Computed values

Q: What does r2SCAN give for Hf3Cu4Zn2 [C2/m]?
A: The nearest-neighbour Cu–Zn distance is 2.47 angstrom and the nearest-neighbour Hf–Cu distance is 2.80 angstrom.

Task: estimate the HSE06 result for Ca6Si3O11(OH)2 [P-1].
Answer: calculated Eg (direct) 6.35 eV and calculated E_gap with SO coupling 6.35 eV

Task: estimate the r2SCAN result for Y2RuGa [P4/mmm].
Answer: width of the hyperbolic frequency range 0.00 eV and average interband ε₂ between 800 and 2500 nm 20

Q: What does r2SCAN give for Y2RhZn [P2_1/m]?
A: The free-carrier plasma frequency is 3.51 eV, the Fermi-surface rms average of vF is 3.83 ×10⁵ m/s, the ρ0 × λ is 16.3 ×10⁻¹⁶ Ω m², the minimum plasma frequency is 2.59 eV, the plasma frequency along the direction where it is highest is 4.08 eV and the resistivity–mean free path product along the best axis is 13.0 ×10⁻¹⁶ Ω m².

Task: estimate the r2SCAN+rVV10 result for SrIn2SnBr6 [R3].
Answer: nearest-neighbour Sn–Br distance 2.91 angstrom, nearest-neighbour Sr–Br distance 3.02 angstrom and nearest-neighbour In–Br distance 3.22 angstrom

Q: What does r2SCAN give for Hf3TaAl2C2 [P3m1]?
A: The Hf 5d PDOS at EF (states/eV/Hf atom) is 0.46, the Ta 5d PDOS at EF (states/eV/Ta atom) is 0.58, the Al 3p PDOS at EF (states/eV/Al atom) is 0.14 and the C 2p PDOS at EF (states/eV/C atom) is 0.039.

Q: What does r2SCAN give for Pt4GaGe [P4/mmm]?
A: The CIE 1976 lightness is 83, the CIELAB a* is -5, the b* coordinate in CIELAB colour space is 12 and the CIE 1976 a,b chroma is 13.

Task: estimate the r2SCAN result for Pa2Ru6P [Fm-3m].
Answer: real part of the relative permittivity at 633 nm 6.3 and optical dielectric constant (imaginary part, 633 nm) 23

Task: estimate the r2SCAN result for ScNiPtZn [I-4m2].
Answer: 11 component of the elastic stiffness tensor in Voigt notation 194 GPa, 12 component of the elastic stiffness tensor in Voigt notation 131 GPa, 13 component of the elastic stiffness tensor in Voigt notation 133 GPa, 33 component of the elastic stiffness tensor in Voigt notation 211 GPa, 44 component of the elastic stiffness tensor in Voigt notation 82.0 GPa and 66 component of the elastic stiffness tensor in Voigt notation 95.8 GPa

Q: What does r2SCAN+rVV10 give for Rb2AgScI6 [Fm-3m]?
A: The electron band mass is 2.10 m_e.

Q: What does r2SCAN give for VCoRhZn [F-43m]?
A: The ε2^inter(3 eV) is 23 and the ε2^inter(5 eV) is 8.4.

Task: estimate the r2SCAN result for Hf3Ir6Si5 [Pmmn].
Answer: Bader volume averaged over Hf sites 12.6 Å3, Bader volume averaged over Ir sites 20.2 Å3 and Bader volume averaged over Si sites 10.6 Å3

Task: estimate the r2SCAN result for BaSrIn6 [P-6m2].
Answer: CIE 1976 lightness 83, CIELAB a* -1, b* coordinate in CIELAB colour space 4 and CIE 1976 a,b chroma 4

Task: estimate the r2SCAN result for BaLaCuO2(BO3) [P4bm].
Answer: largest sphere-integrated spin magnetic moment 0.51 Bohr magnetons, avg. spin splitting (VBM − 1 eV to VBM) 0.011 eV, average spin splitting in the lowest 1 eV of unoccupied states 0.007 eV and energy change from the most favourable altermagnetic order to the most favourable competing order 0.0 meV per magnetic atom

Q: What does r2SCAN+rVV10 give for KTe2I8 [C2/m]?
A: The Te 5s PDOS at EF (states/eV/Te atom) is 0.013, the Te 5p PDOS at EF (states/eV/Te atom) is 0.21 and the I 5p PDOS at EF (states/eV/I atom) is 0.066.

Q: What does r2SCAN give for Y2Sc2O [P4/mmm]?
A: The shear modulus μ is 46.1 GPa, the elastic modulus is 113 GPa, the negative ratio of transverse to axial strain is 0.23, the density is 4.31 g cm⁻³, the bulk modulus of elasticity is 65.4 GPa and the universal anisotropy is 0.69.

Task: estimate the r2SCAN+rVV10 result for strontium monoselenide [P6_3/mmc].
Answer: Bader volume averaged over Sr sites 19.7 Å3 and Bader volume averaged over Se sites 41.9 Å3

Q: What does r2SCAN give for BaNiZnGa2 [P4/mmm]?
A: The volume-normalised absorption cross-section of a small spherical particle in water over 400–700 nm is 13 μm²/μm³ and the volume-normalised absorption cross-section of a small spherical particle in water over 700–1350 nm is 4.6 μm²/μm³.

Task: estimate the r2SCAN result for FrTaTeO6 [P312].
Answer: Bader volume averaged over Fr sites 42.1 Å3, Bader volume averaged over Ta sites 9.3 Å3, Bader volume averaged over Te sites 8.8 Å3 and Bader volume averaged over O sites 16.6 Å3

Q: What does r2SCAN+rVV10 give for Y6Ir2AuTe3 [C2/m]?
A: The calculated E_gap with SO coupling is 0.00 eV.

Q: What does r2SCAN give for La2GaSi3 [Imm2]?
A: The bulk elastic modulus is 80 GPa.

Task: estimate the r2SCAN shifted to the HSE06 gap result for CsAcO2 [R-3m].
Answer: n⊥c (λ = 589 nm) 1.94 and index of refraction for c-polarized light (589 nm) 1.89

Q: What does r2SCAN+rVV10 give for YScTe2 [R-3m]?
A: The unscreened plasma energy of the conduction electrons is 5.05 eV, the lowest plasmon frequency is 16.26 eV, the plasmonic figure of merit −ε′/ε″ at 633 nm is 0.60, the absorptance averaged over the solar spectrum in the opaque limit is 46 %, the daylight transmittance of a 10 nm film is 79 % and the width of the hyperbolic frequency range is 0.00 eV.

Q: What does r2SCAN shifted to the HSE06 gap give for Sm3BeCrS7 [P63]?
A: The zero-frequency electronic refractive index is 2.63, the optical dielectric constant is 6.91, the refractive index at 589 nm is 2.94, the zero-frequency electronic birefringence Δn(0) is 0.050, the double refraction for 589 nm light is 0.135 and the photon energy at which the direct absorption coefficient reaches 1 μm⁻¹ is 2.16 eV.

Task: estimate the r2SCAN result for Ca4Ni3C5 [C2/m].
Answer: 44 component of the elastic stiffness tensor in Voigt notation 33.8 GPa, 55 component of the elastic stiffness tensor in Voigt notation 79.9 GPa, 66 component of the elastic stiffness tensor in Voigt notation 14.8 GPa, 15 component of the elastic stiffness tensor in Voigt notation -20.4 GPa, 25 component of the elastic stiffness tensor in Voigt notation -0.9 GPa and 35 component of the elastic stiffness tensor in Voigt notation -18.5 GPa

Task: estimate the r2SCAN+rVV10 result for CsAuSeS2 [C2/c].
Answer: nearest-neighbour Se–S distance 2.25 angstrom, nearest-neighbour Au–S distance 2.30 angstrom and nearest-neighbour Cs–S distance 3.46 angstrom

Task: estimate the r2SCAN result for CrB-type LaGa.
Answer: Bader volume averaged over La sites 27.1 Å3 and Bader volume averaged over Ga sites 29.0 Å3

Task: estimate the r2SCAN result for RhGa5 [Cmcm].
Answer: ρλ along the worst axis 22.8 ×10⁻¹⁶ Ω m²

Task: estimate the r2SCAN result for SrSn(PO4)2 [P-3].
Answer: electric field gradient Vzz at Sr 3.33 ×10²¹ V/m², η of the EFG at Sr 0.00, Sr NQCC (absolute value) 24.6 MHz, highest pure quadrupole resonance frequency of strontium 4.10 MHz, electric field gradient Vzz at Sn -4.47 ×10²¹ V/m² and η of the EFG at Sn 0.00

Q: What does r2SCAN give for Na2Er2B2TeO10 [P2_1/c]?
A: The K/μ is 2.23, the speed of longitudinal sound waves is 5.63 km/s, the sound velocity vT (shear mode) is 2.98 km/s, the average sound speed v_avg is 3.34 km/s, the Debye temperature (ΘD) is 436 K and the κL,min is 1.2 W m-1 K-1.

Task: estimate the r2SCAN+U result for CoPtTeO6 [P42nm].
Answer: electric field gradient Vzz at Co -11.4 ×10²¹ V/m², η of the EFG at Co 0.13, Co NQCC (absolute value) 116 MHz, highest pure quadrupole resonance frequency of cobalt 24.8 MHz, electric field gradient Vzz at Te 2.27 ×10²¹ V/m² and η of the EFG at Te 0.63

Q: What does r2SCAN give for CsLaO2 [P6_3/mmc]?
A: The mh* (ab plane) is 2.6 m_e and the effective hole mass along the crystallographic c axis is 2.7 m_e.